{"formula": "BMg3Pt5", "sg": "Pmc21", "case": "(0 0 1) face", "xc": "DFT-r2SCAN", "surface energy [J/m²]": 1.57}
{"formula": "FeGe2Th", "sg": "P21/m", "case": "(0 1 0) face", "xc": "DFT-r2SCAN", "surface energy [J/m²]": 0.98}
{"formula": "La2Pt5B2", "sg": "P4/mmm", "case": "(001) surface", "xc": "DFT (LDA)", "surface energy [J/m²]": 1.01}
{"formula": "Li3Ga7N8", "sg": "Pmc21", "case": "(001) surface", "xc": "DFT-r2SCAN", "surface energy [J/m²]": 0.72}
{"formula": "B6Ta5", "sg": "Cmmm", "case": "(1 1 1) face", "xc": "DFT-r2SCAN", "surface energy [J/m²]": 3.04}
{"formula": "rhombohedral Ba2BiO6Ta", "case": "(10-11) face", "xc": "DFT-r2SCAN", "surface energy [J/m²]": 0.71}
{"formula": "AlGeNi4Zn2", "sg": "P4/mmm", "case": "(1 1 2) face, spin-restricted", "xc": "DFT-PBEsol", "surface energy [J/m²]": 1.53}
{"formula": "AlHfMn2", "sg": "Fm-3m", "case": "(2 1 0) face", "xc": "DFT-r2SCAN", "remark": "perhaps lowered by a distortion", "surface energy [J/m²]": 1.79}
{"formula": "TiWN2", "sg": "R3m", "case": "(01-12) surface", "xc": "DFT-r2SCAN", "surface energy [J/m²]": 1.94}
{"formula": "I6K8Pd", "sg": "Fm-3m", "case": "(1 1 1) face", "xc": "r²SCAN+rVV10", "surface energy [J/m²]": 0.27}
{"formula": "C12N6Nb7Ta9", "sg": "P-31m", "case": "(2-1-14) face", "xc": "DFT-r2SCAN", "surface energy [J/m²]": 1.47}
{"formula": "CF6O2Te", "sg": "Cmmm", "case": "(1 1 0) face", "xc": "r²SCAN+rVV10", "surface energy [J/m²]": 0.12}
{"formula": "chalcopyrite As2BeGe", "case": "(1 0 1) face", "xc": "DFT-r2SCAN", "surface energy [J/m²]": 0.97}
{"formula": "Ba3GaO13Rb2Ta3", "sg": "Cmcm", "case": "(1 1 1) face", "xc": "r²SCAN+rVV10", "surface energy [J/m²]": 1.21}
{"formula": "Mg2NP2ThTl", "sg": "P4/nmm", "case": "(0 0 1) face", "xc": "r²SCAN+rVV10", "surface energy [J/m²]": 0.22}
{"formula": "NaTe2Y", "sg": "R-3m", "case": "(10-14) face", "xc": "r²SCAN+rVV10", "surface energy [J/m²]": 0.45}
{"formula": "InNiTb", "sg": "P-62m", "case": "(10-11) face, spin-restricted", "xc": "DFT-r2SCAN", "surface energy [J/m²]": 1.33}
{"formula": "Au4BaPt", "sg": "P-6m2", "case": "(21-32) face", "xc": "DFT-r2SCAN", "surface energy [J/m²]": 0.96}
{"formula": "AlRu4SiTi2", "sg": "P4/mmm", "case": "(2 1 0) face", "xc": "DFT-r2SCAN", "surface energy [J/m²]": 2.85}
{"formula": "Gd5NO12Si3", "sg": "P63/m", "case": "(10-12) face", "xc": "DFT-r2SCAN", "surface energy [J/m²]": 1.27}
{"formula": "MgNiPr4", "sg": "F-43m", "case": "(3 3 1) face, spin-restricted", "xc": "DFT-r2SCAN", "surface energy [J/m²]": 0.96}
{"formula": "rubidium perrhenate", "sg": "Pnma", "case": "(0 0 1) face", "xc": "r²SCAN+rVV10", "surface energy [J/m²]": 0.24}
{"formula": "In8MoSb15SeSn4Zn3", "sg": "Cm", "case": "(3 0 -1) face", "xc": "r²SCAN+rVV10", "surface energy [J/m²]": 0.58}
{"formula": "NaWO3", "sg": "Im-3", "case": "(110) surface", "xc": "DFT-r2SCAN", "surface energy [J/m²]": 1.52}